{"formula": "a regular Si-O bond near the interface of amorphous SiO2 on amorphous InGaZnO4", "case": "0.4 Å into the amorphous InGaZnO4 from interface 1, total charge 0, reaction: among the atoms of Si-O + a free H atom, a step that breaks In-O, In-O and Zn-O and forms In-O, Zn-O, Zn-O and O-H", "xc": "HISS", "remark": "one path at one site in one model; not checked against measurements", "energy of the initial state relative to the neutral site alone and a free H atom [eV]": 0.49}